DFT results

Task: estimate the DFT-r2SCAN result for orthorhombic La2AuZn5 (#63).
Answer: zz component of the Au electric-field-gradient tensor in its principal axis system 36.4 ×10²¹ V/m², gold electric field gradient (EFG) asymmetry parameter 0.42, absolute value of the nuclear quadrupole coupling constant of gold 481 MHz and highest ν_NQR(Au) 247 MHz

Task: estimate the DFT-r2SCAN result for orthorhombic Ca3Pd3Au (#63).
Answer: zz component of the Au electric-field-gradient tensor in its principal axis system 28.3 ×10²¹ V/m², gold electric field gradient (EFG) asymmetry parameter 0.41, absolute value of the nuclear quadrupole coupling constant of gold 374 MHz and highest ν_NQR(Au) 192 MHz

Task: estimate the DFT-r2SCAN result for tetragonal Cs3IrF7 (#127).
Answer: zz component of the Ir electric-field-gradient tensor in its principal axis system -45.2 ×10²¹ V/m², iridium electric field gradient (EFG) asymmetry parameter 0.06, absolute value of the nuclear quadrupole coupling constant of iridium 892 MHz and highest ν_NQR(Ir) 446 MHz

Task: estimate the DFT-r2SCAN result for tetragonal BiU2O2 (#139).
Answer: zz component of the Bi electric-field-gradient tensor in its principal axis system -7.13 ×10²¹ V/m², bismuth electric field gradient (EFG) asymmetry parameter 0.07, absolute value of the nuclear quadrupole coupling constant of bismuth 72.8 MHz, highest ν_NQR(Bi) 12.1 MHz, zz component of the O electric-field-gradient tensor in its principal axis system 0.28 ×10²¹ V/m² and oxygen electric field gradient (EFG) asymmetry parameter 0.83

Task: estimate the DFT-r2SCAN result for monoclinic Ba8NiAu2 (#12).
Answer: zz component of the Au electric-field-gradient tensor in its principal axis system -7.74 ×10²¹ V/m² and gold electric field gradient (EFG) asymmetry parameter 0.31

Task: estimate the r2SCAN+rVV10 result for rhombohedral Fr4HgP2 (#166).
Answer: zz component of the Hg electric-field-gradient tensor in its principal axis system -77.5 ×10²¹ V/m², mercury electric field gradient (EFG) asymmetry parameter 0.00, absolute value of the nuclear quadrupole coupling constant of mercury 725 MHz and highest ν_NQR(Hg) 362 MHz

Q: What does r2SCAN+rVV10 give for orthorhombic Ca3Pt (#63)?
A: The zz component of the Pt electric-field-gradient tensor in its principal axis system is 10.3 ×10²¹ V/m² and the platinum electric field gradient (EFG) asymmetry parameter is 0.22.

Task: estimate the DFT-r2SCAN result for tetragonal ScMnPt2 (#139).
Answer: zz component of the Pt electric-field-gradient tensor in its principal axis system 7.31 ×10²¹ V/m² and platinum electric field gradient (EFG) asymmetry parameter 0.00

Q: What does DFT-r2SCAN give for tetragonal RhPtIn2 (#123)?
A: The zz component of the Pt electric-field-gradient tensor in its principal axis system is 12.3 ×10²¹ V/m² and the platinum electric field gradient (EFG) asymmetry parameter is 0.00.

Task: estimate the DFT-r2SCAN result for orthorhombic Pd2AgAu (#74).
Answer: zz component of the Au electric-field-gradient tensor in its principal axis system 5.93 ×10²¹ V/m², gold electric field gradient (EFG) asymmetry parameter 0.23, absolute value of the nuclear quadrupole coupling constant of gold 78.5 MHz and highest ν_NQR(Au) 39.6 MHz

Q: What does r2SCAN+rVV10 give for monoclinic Na2CaOsCl8 (#10)?
A: The zz component of the Os electric-field-gradient tensor in its principal axis system is 31.7 ×10²¹ V/m², the osmium electric field gradient (EFG) asymmetry parameter is 0.07, the absolute value of the nuclear quadrupole coupling constant of osmium is 658 MHz and the highest ν_NQR(Os) is 329 MHz.

Task: estimate the DFT-r2SCAN result for Lu2Au2Sn (P42/mnm).
Answer: zz component of the Au electric-field-gradient tensor in its principal axis system 11.2 ×10²¹ V/m², gold electric field gradient (EFG) asymmetry parameter 0.56, absolute value of the nuclear quadrupole coupling constant of gold 148 MHz and highest ν_NQR(Au) 77.8 MHz

Task: estimate the DFT-r2SCAN result for Mg3Pt2Ga3 (Cmcm).
Answer: zz component of the Pt electric-field-gradient tensor in its principal axis system -14.2 ×10²¹ V/m² and platinum electric field gradient (EFG) asymmetry parameter 0.37

Task: estimate the DFT-r2SCAN result for Ir2CuAl8 (Immm).
Answer: zz component of the Ir electric-field-gradient tensor in its principal axis system 5.44 ×10²¹ V/m², iridium electric field gradient (EFG) asymmetry parameter 0.52, absolute value of the nuclear quadrupole coupling constant of iridium 107 MHz and highest ν_NQR(Ir) 56.1 MHz

Q: What does DFT-r2SCAN give for double perovskite Gd2MgIrO6?
A: The zz component of the Ir electric-field-gradient tensor in its principal axis system is -28.5 ×10²¹ V/m², the iridium electric field gradient (EFG) asymmetry parameter is 0.20, the absolute value of the nuclear quadrupole coupling constant of iridium is 561 MHz and the highest ν_NQR(Ir) is 283 MHz.

Q: What does DFT-r2SCAN give for monoclinic Ca4PdAu (#15)?
A: The zz component of the Au electric-field-gradient tensor in its principal axis system is 8.41 ×10²¹ V/m² and the gold electric field gradient (EFG) asymmetry parameter is 0.18.

Q: What does DFT-r2SCAN give for tetragonal Ta5NbPt2 (#115)?
A: The zz component of the Pt electric-field-gradient tensor in its principal axis system is 1.67 ×10²¹ V/m² and the platinum electric field gradient (EFG) asymmetry parameter is 0.74.

Task: estimate the r2SCAN+rVV10 result for tetragonal K3Hg2Cl7 (#139).
Answer: zz component of the Hg electric-field-gradient tensor in its principal axis system -8.60 ×10²¹ V/m², mercury electric field gradient (EFG) asymmetry parameter 0.00, absolute value of the nuclear quadrupole coupling constant of mercury 80.4 MHz and highest ν_NQR(Hg) 40.2 MHz

Task: estimate the DFT-r2SCAN result for orthorhombic Cu5AuZnGa2 (#36).
Answer: zz component of the Au electric-field-gradient tensor in its principal axis system -11.8 ×10²¹ V/m², gold electric field gradient (EFG) asymmetry parameter 0.95, absolute value of the nuclear quadrupole coupling constant of gold 157 MHz and highest ν_NQR(Au) 89.4 MHz

Task: estimate the DFT-r2SCAN result for trigonal RhPdPt (#156).
Answer: zz component of the Pt electric-field-gradient tensor in its principal axis system 1.46 ×10²¹ V/m² and platinum electric field gradient (EFG) asymmetry parameter 0.00

Task: estimate the DFT-r2SCAN result for orthorhombic PtCu5Ga2 (#55).
Answer: zz component of the Pt electric-field-gradient tensor in its principal axis system -11.5 ×10²¹ V/m² and platinum electric field gradient (EFG) asymmetry parameter 0.60

Task: estimate the DFT-r2SCAN result for tetragonal Mg2Ir2Ga (#127).
Answer: zz component of the Ir electric-field-gradient tensor in its principal axis system -7.45 ×10²¹ V/m² and iridium electric field gradient (EFG) asymmetry parameter 0.69

Task: estimate the DFT-r2SCAN result for trigonal SrBiOsO6 (#163).
Answer: zz component of the Os electric-field-gradient tensor in its principal axis system 11.6 ×10²¹ V/m², osmium electric field gradient (EFG) asymmetry parameter 0.00, absolute value of the nuclear quadrupole coupling constant of osmium 242 MHz and highest ν_NQR(Os) 121 MHz

Q: What does DFT-r2SCAN give for monoclinic Ba5Pt2Zn5 (#12)?
A: The zz component of the Pt electric-field-gradient tensor in its principal axis system is 18.4 ×10²¹ V/m² and the platinum electric field gradient (EFG) asymmetry parameter is 0.10.

Q: What does DFT-r2SCAN give for hexagonal ZrNiAuAl (#186)?
A: The zz component of the Au electric-field-gradient tensor in its principal axis system is -2.35 ×10²¹ V/m², the gold electric field gradient (EFG) asymmetry parameter is 0.00, the absolute value of the nuclear quadrupole coupling constant of gold is 31.0 MHz and the highest ν_NQR(Au) is 15.5 MHz.

Task: estimate the DFT-r2SCAN result for tetragonal Zr2TiAu (#131).
Answer: zz component of the Au electric-field-gradient tensor in its principal axis system -3.50 ×10²¹ V/m², gold electric field gradient (EFG) asymmetry parameter 0.76, absolute value of the nuclear quadrupole coupling constant of gold 46.3 MHz and highest ν_NQR(Au) 25.3 MHz

Q: What does DFT-r2SCAN give for HfPt4Zn2Ga (P4/mmm)?
A: The zz component of the Hf electric-field-gradient tensor in its principal axis system is 2.10 ×10²¹ V/m², the absolute value of the nuclear quadrupole coupling constant of hafnium is 171 MHz, the highest ν_NQR(Hf) is 36.7 MHz, the zz component of the Pt electric-field-gradient tensor in its principal axis system is -14.3 ×10²¹ V/m² and the platinum electric field gradient (EFG) asymmetry parameter is 0.60.

Task: estimate the r2SCAN+rVV10 result for orthorhombic Au2(SeO3)2(SeO4) (#36).
Answer: zz component of the Au electric-field-gradient tensor in its principal axis system -3.78 ×10²¹ V/m², gold electric field gradient (EFG) asymmetry parameter 0.38, absolute value of the nuclear quadrupole coupling constant of gold 50.0 MHz and highest ν_NQR(Au) 25.6 MHz

Task: estimate the r2SCAN+rVV10 result for orthorhombic C11H21AuCl4N2 (#36).
Answer: zz component of the Au electric-field-gradient tensor in its principal axis system 7.94 ×10²¹ V/m², gold electric field gradient (EFG) asymmetry parameter 0.06, absolute value of the nuclear quadrupole coupling constant of gold 105 MHz and highest ν_NQR(Au) 52.5 MHz

Q: What does DFT-r2SCAN give for tetragonal V4Mo3Pt (#123)?
A: The zz component of the Pt electric-field-gradient tensor in its principal axis system is 0.99 ×10²¹ V/m² and the platinum electric field gradient (EFG) asymmetry parameter is 0.00.

Task: estimate the DFT-r2SCAN result for tetragonal BaHfPt (#129).
Answer: zz component of the Hf electric-field-gradient tensor in its principal axis system 18.7 ×10²¹ V/m²

Q: What does DFT-r2SCAN give for Ca8Pd3Au2 (Cmmm)?
A: The zz component of the Au electric-field-gradient tensor in its principal axis system is -6.79 ×10²¹ V/m², the gold electric field gradient (EFG) asymmetry parameter is 0.03, the absolute value of the nuclear quadrupole coupling constant of gold is 89.8 MHz and the highest ν_NQR(Au) is 44.9 MHz.